| formula | symmetry | system | functional | remark | result | measured |
|---|---|---|---|---|---|---|
| tetragonal Mg5Ag4Zn | No. 123 | (101) surface plane, 9.8 Å film | hybrid DFT (HSE06) | doubtful: it includes the strain energy of another functional's geometry | surface energy 1.0 J/m² | - |
| cubic CoFe | No. 221 | (110) surface plane, 4.0 Å film | hybrid DFT (HSE06) | - | density of states within about 0.2 eV of the Fermi level 0.191 states/eV per atom; spin polarisation near the Fermi level 9.50 %; largest spin moment on one atom 3.312 μB | - |
| tetragonal BaSe2S | No. 113 | (100) surface plane, 14.1 Å film | DFT (PBEsol) | - | surface energy 0.4 J/m² | - |
| cubic PtAg3 | No. 221 | Fe-on-Ag substitution (Fe_Ag), 8.33% Fe | PBEsol+DMFT | - | largest lasting moment of a d shell in the paramagnet 2.884 μB; largest instantaneous moment of a d shell 2.974 μB | - |
| monoclinic PoHgSe2 | No. 12 | 2D sheet, 4 layers | revTPSS | - | ionization potential 4.9 eV | - |
| trigonal In7GaSe8 | No. 156 | neutral Ga interstitial (Ga_i), 48-atom cell, from the pure elements | DFT-LDA | doubtful: it includes the strain energy of another functional's geometry | formation energy 0.9 eV | - |
| rhombohedral Y8FeSb3Te3Se | No. 166 | - | DFT (r2SCAN) | - | density 5.785 g/cm³; mean distance to the nearest neighbour 2.945 Å; lattice constant a 8.584 Å; lattice constant c 21.51 Å; mean distance from Te to its 6 nearest neighbours 3.104 Å; mean distance from Se to its 6 nearest neighbours 3.340 Å | - |
| Sc2NbSi2 | P4/mbm | - | MS-B86bl | - | density of states within about 0.4 eV of the Fermi level 0.783 states/eV per atom | - |
| TiVCoAl | - | (110) film, about 8 Å thick, with Ga for the outermost Al | PBEsol+DMFT | - | largest lasting moment of a d shell in the paramagnet 2.636 μB; largest instantaneous moment of a d shell 3.016 μB | - |
| foordite SnNb2O6 | - | (001) surface plane, 8.3 Å film | DFT (r2SCAN) | - | ionization potential 7.0 eV | - |
| rhombohedral MnFe3Co3 | No. 160 | (11-20) surface plane, 3.7 Å film | DFT (r2SCAN) | - | net magnetic moment 2.7 μB per atom | - |
| Sr2Ir2InSi | P4mm | neutral Sr vacancy (9-fold site), 24-atom cell | rMGGAC | - | density of states within about 0.4 eV of the Fermi level 0.363 states/eV per atom | - |
| rhombohedral ScIn3GaN5 | No. 160 | neutral In monovacancy (V_In) (site 2 of 3), 30-atom cell, from the pure elements | DFT (PBEsol) | - | formation energy 6.4 eV | - |
| rhombohedral MgCd2HgTe4 | No. 160 | (11-20) surface plane, 11.5 Å film | DFT (PBEsol) | - | theoretical smallest direct gap 1.171 eV | - |
| tetragonal TiTe | No. 129 | 2D sheet, 2 layers | MS-B86bl | - | work function 3.7 eV | - |
| awaruite (Ni3Fe) | - | - | DFT (r2SCAN) | - | density of states within about 0.4 eV of the Fermi level 0.619 states/eV per atom; spin polarisation near the Fermi level -59.90 %; largest spin moment on one atom 3.136 μB | ordered moment = 2.97 μB (Cu3Au type, for Fe, ordered, neutron diffraction) |
| tetragonal Tl2PtCl4Br2 | No. 139 | - | OFR2 | - | theoretical widest gap near the Fermi level 1.337 eV; theoretical gap between filled and empty levels 1.337 eV | - |
| SrCaHf2O6 | Imm2 | neutral H interstitial, 30-atom cell, from the pure elements | DFT (PBEsol) | - | formation energy 2.6 eV | - |
| tetragonal Ru3PtGeSi3 | No. 99 | (110) surface plane, 6.3 Å film | r2SCAN+SOC | - | work function 4.9 eV | - |
| monoclinic Ni3AgSn2Sb | No. 8 | (010) surface plane, 4.1 Å film | GAM | - | density of states within about 0.2 eV of the Fermi level 0.694 states/eV per atom | - |
| cubic Hf2CuGa | No. 225 | - | r2SCAN+D3(BJ)+SOC | - | density of states within about 0.2 eV of the Fermi level 0.289 states/eV per atom; mean Fermi velocity 3.070 10⁵ m/s | - |
| trigonal BaMgIn3Ga | No. 156 | - | optB86b-vdW | doubtful: it includes the strain energy of another functional's geometry | energy of mixing from BaMgGa4 and BaMgIn4 in the P6/mmm structure 19.71 meV/atom | - |
| tetragonal Ti2WRu | No. 123 | neutral W monovacancy (V_W), 32-atom cell | DFT (r2SCAN) | - | density of states within about 0.4 eV of the Fermi level 0.871 states/eV per atom | - |
| tetragonal Au4InSnSb2 | No. 139 | (100) surface plane, 5.6 Å film | DFT (r2SCAN) | - | surface energy 0.5 J/m² | - |